Calculated properties

| Crystal | Symmetry | Functional | Result |
|---|---|---|---|
| C15H15N5O3Zn | P-1 | r2SCAN+rVV10 | number of 3d electrons per zinc atom in filled states 9.9; centre of gravity of the occupied Zn 3d states with respect to the top of the valence band -4.86 eV; number of 2p electrons per carbon atom in filled states 2.7; centre of gravity of the occupied C 2p states with respect to the top of the valence band -5.45 eV; number of 2p electrons per oxygen atom in filled states 4.8; centre of gravity of the occupied O 2p states with respect to the top of the valence band -3.67 eV |
| K2Pu3O8(TeO3)2 | P-1 | r2SCAN+U | number of 5s electrons per tellurium atom in filled states 1.3; centre of gravity of the occupied Te 5s states with respect to the top of the valence band -8.23 eV; number of 5p electrons per tellurium atom in filled states 1.9; centre of gravity of the occupied Te 5p states with respect to the top of the valence band -4.16 eV; number of 2p electrons per oxygen atom in filled states 4.6; centre of gravity of the occupied O 2p states with respect to the top of the valence band -2.72 eV |
| SrBiPuO6 | P-31c | r2SCAN+U | number of 5f electrons per plutonium atom in filled states 4.7; centre of gravity of the occupied Pu 5f states with respect to the top of the valence band -1.71 eV; number of 2p electrons per oxygen atom in filled states 4.7; centre of gravity of the occupied O 2p states with respect to the top of the valence band -1.96 eV |
| CuAu | Imma | r2SCAN | number of 3d electrons per copper atom in filled states 9.8; Cu 3d-band center vs. EF (occupied states) -2.53 eV; number of 5d electrons per gold atom in filled states 9.7; Au 5d-band center vs. EF (occupied states) -4.90 eV |
| cubic perovskite barium germanate | Pm-3m | r2SCAN | number of 5p electrons per barium atom in filled states 5.9; Ba 5p-band center vs. EF (occupied states) -9.60 eV; number of 4s electrons per germanium atom in filled states 0.6; Ge 4s-band center vs. EF (occupied states) -8.02 eV; number of 4p electrons per germanium atom in filled states 1.0; Ge 4p-band center vs. EF (occupied states) -4.88 eV |
| Y3Ni2Sn4 | C2/m | r2SCAN | number of 4d electrons per yttrium atom in filled states 2.1; Y 4d-band center vs. EF (occupied states) -2.14 eV; number of 3d electrons per nickel atom in filled states 8.9; Ni 3d-band center vs. EF (occupied states) -1.60 eV; number of 5s electrons per tin atom in filled states 1.4; Sn 5s-band center vs. EF (occupied states) -7.79 eV |
| Sc2FeGa8 | P4/mmm | r2SCAN | number of 3d electrons per scandium atom in filled states 2.1; Sc 3d-band center vs. EF (occupied states) -2.34 eV; number of 3d electrons per iron atom in filled states 6.9; Fe 3d-band center vs. EF (occupied states) -2.32 eV; number of 4s electrons per gallium atom in filled states 1.1; Ga 4s-band center vs. EF (occupied states) -6.66 eV |
| BaCaLa2Ni | P4/mmm | r2SCAN | number of 5p electrons per barium atom in filled states 5.9; Ba 5p-band center vs. EF (occupied states) -14.37 eV; number of 5d electrons per lanthanum atom in filled states 2.5; La 5d-band center vs. EF (occupied states) -1.28 eV; number of 4f electrons per lanthanum atom in filled states 0.1; La 4f-band center vs. EF (occupied states) -1.37 eV |